Calculated properties

Task: estimate the HSE06 hybrid DFT result for monoclinic Ag4AlIn3Se8 (C2, No. 5).
Answer: mixing energy relative to AgInSe2 and AgAlSe2 in the I-42d structure 3.641 meV/atom